According to r2SCAN meta-GGA, Ag4GeO5 (space group I4) has an O 2p orbital occupancy per atom of 5.0 and a normalized first moment of the occupied O 2p projected density of states about the VBM of -3.47 eV.
At the r²SCAN+SOC level, Zn2VIO7 (space group Pc) shows a spin splitting ΔE$_{VB}$ of 0.00 meV, a conduction-band spin splitting Δ$_{c}$ of 11 meV and a conduction-band spin-splitting coefficient α of 0.11 eV Å.
At the r2SCAN meta-GGA level, Rh$_{5}$Ca$_{2}$Ge$_{4}$ (space group Fmmm) shows a Rh 4d orbital occupancy per atom of 8.5, a rhodium 4d band centre (filled states only, Fermi level at zero) of -2.83 eV, a Ge 4s orbital occupancy per atom of 1.4, a germanium 4s band centre (filled states only, Fermi level at zero) of -9.45 eV, a Ge 4p orbital occupancy per atom of 2.8 and a germanium 4p band centre (filled states only, Fermi level at zero) of -3.87 eV.
At the r2SCAN meta-GGA level, InCu$_{6}$Ge (space group P$\bar{6}$m2) shows an electric field gradient V$_{zz}$ at Ge of -2.23 ×10²¹ V/m², a η of the EFG at Ge of 0.00, a Ge quadrupolar coupling magnitude of 10.6 MHz and a frequency of the uppermost Ge NQR line of 1.76 MHz.